Calculations on a free-standing 2D crystal of rhombohedral In₂TeS [R3m] (1-layer slab) with r²SCAN+SOC (remark: doubtful) yield a conduction band minimum below the vacuum level of 4.58 eV. With HSE06 hybrid DFT, we obtain for a (112̄0)-oriented surface of trigonal ScTlGeBr₆ [P312] (10.5 Å thin film) a nearest-neighbor distance averaged over all atoms of 2.657 Å, a film thickness (nucleus to nucleus) of 10.44 Å and a minimum atomic pair distance r_min of 2.491 Å. With MACE-MPA-0 (machine-learned potential), we obtain for tetragonal Mg₄NiCu [P4/mcc] an E_f of -0.14 eV per atom. Calculations on Ni5O8 [C2/m] with r2SCAN meta-GGA (remark: not the ground state) yield a maximum site-projected spin moment of 1.571 μB. With r²SCAN+SOC, we obtain for tetragonal CeRu₂P₂ [I4/mmm] a computed energy band gap of 0.00 eV. Calculations on a neutral zinc-on-tellurium antisite defect (Zn_Te) (site 1 of 2) in monoclinic Zn₇S₅Te₂ [Cm] (relative to the pure elements, supercell of 28 atoms) with r²SCAN+D4 yield a formation energy E_f of 3.67 eV. Calculations on a (010)-oriented surface of monoclinic Ga₆P₅Sb [Cm] (11.7 Å thin film) with DFT (PBEsol) yield a conduction band minimum below the vacuum level of 4.35 eV. With DFT-LDA, we obtain for a (001)-oriented surface of monoclinic MnFe₂Pt₈ [C2/m] (11.8 Å thin film) (remark: doubtful: it includes the strain energy of another functional's geometry) a surface energy σ of 2.54 J m⁻². With PET-OMat-S+D3(BJ) (machine-learned potential), we obtain for titanium-site iridium (Ir_Ti) in half-Heusler TiPtGe (1 of 8 replaced) a substitutional energy of 4.02 eV. Calculations on a (101̄0)-oriented surface of hexagonal K₂NaBi [P6₃/mmc] (4.9 Å thin film) with r2SCAN meta-GGA yield an IP of 1.82 eV. With DFT (PBEsol), we obtain for hafnium-site lutetium (Lu_Hf) in tetragonal Hf₂Ge [I4/mcm] (1 of 16 replaced) a density of electronic states g(E) within roughly 0.4 eV on either side of the Fermi level of 0.520 states/eV per atom. Calculations on NbRh8 [I4/mmm] with HSE06 hybrid DFT yield a density of electronic states g(E) within roughly 0.2 eV on either side of the Fermi level of 0.731 states/eV per atom. With HISS+SOC, we obtain for cubic CaSiO3 perovskite [Pm-3m] a computed largest spacing between adjacent energy levels near the Fermi level of 7.315 eV and a computed energy separation between the highest filled and lowest empty states of 7.315 eV. Calculations on a (001)-oriented film of La₂Au₄Ag₃ (around 7 Å in thickness, indices relative to the ordered structure's axes, outermost Au exchanged for Pt) with DFT-LDA (remark: doubtful) yield a density of electronic states g(E) within roughly 0.2 eV on either side of the Fermi level of 0.515 states/eV per atom. Calculations on BaPdSn3 [I4mm] with PET-OMat-S (machine-learned potential) yield an average volume per atom of 28.0 A^3/atom. Calculations on Hf substituting for Zr in Zr2S [P63/mmc] (1 in 16) with OFR2 yield a density of electronic states g(E) within roughly 0.4 eV on either side of the Fermi level of 0.525 states/eV per atom. Calculations on triclinic Ca₂Ru₃O₈ [P1] with r²SCAN+rVV10 yield a maximum site-projected spin moment of 1.302 μB. With r²SCAN+rVV10, we obtain for tungsten-site lutetium (Lu_W) in huanzalaite (MgWO₄) (1 of 8 replaced) a substitutional energy of 4.22 eV. Calculations on nickel-site aluminum (Al_Ni) (site 1 of 6) in tetragonal Mn₄FeNi₁₅ [P4/mmm] (dopant: Al, 6.67%) with HSE06 hybrid DFT yield a density of electronic states g(E) within roughly 0.4 eV on either side of the Fermi level of 0.280 states/eV per atom, a degree of spin polarisation around EF of -23.86 %, a total spin magnetic moment of the cell of 28.57 μB and a maximum site-projected spin moment of 4.025 μB. Calculations on a (001)-oriented surface of monoclinic CsVSe₂ [C2/c] (10.6 Å thin film) with r²SCAN+D3(BJ)-ATM (remark: doubtful: it includes the strain energy of another functional's geometry) yield a surface energy σ of 0.53 J m⁻². With r2SCAN meta-GGA, we obtain for monoclinic Mn₄GaAl₅ [C2/m] an average volume per atom of 15.1 A^3/atom. Calculations on a (001)-oriented surface of monoclinic RbAuBr₄ [P2₁/c] (8.7 Å thin film) with mBEEF yield an IP of 7.30 eV. With r²SCAN+rVV10+SOC, we obtain for indium-site silicon (Si_In) (site 2 of 2) in orthorhombic In₃GaAs₄ [Pmm2] (1 of 12 replaced) (remark: doubtful: it includes the strain energy of another functional's geometry) a substitutional energy of 1.51 eV. With AM05, we obtain for carbon-site boron (B_C) in cubic Mg₂Rh₆C [Fm3̄m] (1 of 4 replaced) (remark: doubtful: it includes the strain energy of another functional's geometry) a substitutional energy of -0.63 eV.